Computed values

Compound & Space group & System & Theory & Remark & Result \\
\hline
Ni$_4$SiGe$_3$ & Pmn2$_1$ & uniaxial [001] strain of -1.5% & DFT-PBEsol & doubtful & energy relative to the unstrained structure 1.040 meV/atom \\
Ta$_2$TiC$_3$ & C2/m & uniaxial [100] strain of -1.5% & CHGNet 0.3.0 (machine-learned potential) & - & energy relative to the unstrained structure 1.869 meV/atom; σ$_{uniaxial}$ (tensile > 0) -3.602 GPa \\
GaSbP$_6$ & R3m & (0001) biaxial strain, ε = +1% & PET-OMAD-S (machine-learned potential) & - & energy relative to the unstrained structure 1.415 meV/atom; average in-plane stress (tensile positive) 1.171 GPa \\
Ti$_2$V$_2$Si$_3$Pd & Pm & uniaxial [001] strain of +2% & MACE-MPA-0 (machine-learned potential) & - & energy relative to the unstrained structure 1.489 meV/atom; σ$_{uniaxial}$ (tensile > 0) 1.636 GPa \\
WMo$_3$S$_8$ & Imm2 & (010) biaxial strain, ε = -0.5% & GFN1-xTB (tight binding) & doubtful: it relaxed to a cell whose proportions differ from the given one's by over 8% & energy relative to the unstrained structure 0.531 meV/atom; average in-plane stress (tensile positive) -0.999 GPa \\
BaSrF$_2$Cl$_2$ & Imma & [001] axis strained by +1.5%, remaining dimensions unchanged & PET-MAD-S 1.6 (machine-learned potential) & - & energy relative to the unstrained structure 0.924 meV/atom; σ$_{uniaxial}$ (tensile > 0) 0.859 GPa \\
Cd$_2$PtZn & P4/mmm & (001) biaxial strain, ε = -3.6% & MACE-MPA-0 (machine-learned potential) & - & energy relative to the unstrained structure 13.64 meV/atom; average in-plane stress (tensile positive) -3.023 GPa \\
AgPb$_3$ & I4/mmm & +1.5% (100) biaxial strain, out-of-plane dimension fixed & PET-OMat-S (machine-learned potential) & - & energy relative to the unstrained structure 3.318 meV/atom; average in-plane stress (tensile positive) 1.214 GPa \\
tetragonal lead titanate & P4mm & (110) biaxial strain, ε = +2% & DFT-PBE & - & energy relative to the unstrained structure 4.995 meV/atom; average in-plane stress (tensile positive) 2.929 GPa \\
Hg₃SSeTe & P3m1 & +0.8% biaxial strain in the (0001) plane & Stillinger-Weber (force field) & - & energy relative to the unstrained structure 0.895 meV/atom; average in-plane stress (tensile positive) 0.619 GPa \\
tin (Sn) & P6$_3$/mmc & +1.6% (11$\bar{2}$0) biaxial strain, out-of-plane dimension fixed & PET-MAD-S 1.6 (machine-learned potential) & - & energy relative to the unstrained structure 4.971 meV/atom; average in-plane stress (tensile positive) 1.341 GPa \\
wurtzite ZnO & P63mc & +1.5% biaxial strain in the (0001) plane & Tersoff (force field) & - & energy relative to the unstrained structure 3.652 meV/atom; average in-plane stress (tensile positive) 3.316 GPa \\
CuInGeSe$_4$ & I$\bar{4}$ & (001) biaxial strain, ε = +2% & SevenNet-0+D3(BJ) (machine-learned potential) & - & energy relative to the unstrained structure 1.832 meV/atom; average in-plane stress (tensile positive) 0.577 GPa \\
NbWC & P3m1 & +0.5% uniaxial strain along [11-20] & PET-OMAD-S (machine-learned potential) & - & energy relative to the unstrained structure 0.233 meV/atom; σ$_{uniaxial}$ (tensile > 0) 1.352 GPa \\
LiBaGaP$_2$ & I$\bar{4}$m2 & uniaxial [001] strain of -2% & MACE-MPA-0 (machine-learned potential) & - & energy relative to the unstrained structure 1.726 meV/atom; σ$_{uniaxial}$ (tensile > 0) -1.238 GPa \\
K$_2$TaNbO$_6$ & P4mm & (001) biaxial strain, ε = -2% & DFT (r2SCAN) & - & energy relative to the unstrained structure 14.07 meV/atom; average in-plane stress (tensile positive) -8.262 GPa \\
Bi₂SSeTe & - & free-standing 2D crystal, -0.75% biaxial strain in its plane & DFT-PBEsol & - & energy relative to the unstrained structure 1.120 meV/atom; average in-plane stress (tensile positive) -0.644 N/m \\
CuAlAs$_2$P$_2$ & C2 & -1.5% (001) biaxial strain, out-of-plane dimension fixed & PET-MAD-S 1.6 (machine-learned potential) & - & energy relative to the unstrained structure 4.387 meV/atom; average in-plane stress (tensile positive) -2.538 GPa \\
Cu$_2$Al$_3$ & P$\bar{3}$m1 & (0001) biaxial strain, ε = +0.8% & EAM (force field) & - & energy relative to the unstrained structure 0.818 meV/atom; average in-plane stress (tensile positive) 1.029 GPa \\
NbBi & I4$_1$md & (001) biaxial strain, ε = -0.8% & DFT (LDA) & - & energy relative to the unstrained structure 1.905 meV/atom; average in-plane stress (tensile positive) -1.736 GPa \\
Pb$_3$HfZr$_2$O$_9$ & P3m1 & +3% (0001) biaxial strain, out-of-plane dimension fixed & DFT-PBEsol & - & energy relative to the unstrained structure 25.16 meV/atom; average in-plane stress (tensile positive) 9.144 GPa \\
Co & Fm-3m & -0.5% biaxial strain in the (110) plane & MACE-MPA-0 (machine-learned potential) & - & energy relative to the unstrained structure 0.716 meV/atom; average in-plane stress (tensile positive) -2.132 GPa \\
MgZnSiO$_4$ & I2$_1$2$_1$2$_1$ & uniaxial [010] strain of +1.5% & MACE-MPA-0 (machine-learned potential) & - & energy relative to the unstrained structure 0.494 meV/atom; σ$_{uniaxial}$ (tensile > 0) 0.921 GPa \\
YSc & P$\bar{6}$m2 & (0001) biaxial strain, ε = -1.2% & PET-MAD-S 1.6 (machine-learned potential) & - & energy relative to the unstrained structure 2.391 meV/atom; average in-plane stress (tensile positive) -1.104 GPa \\